DFT results

LiAgS (F$\bar{4}$3m); r²SCAN+rVV10; share of S p in the valence edge 66 %; share of Ag d in the valence edge 32 %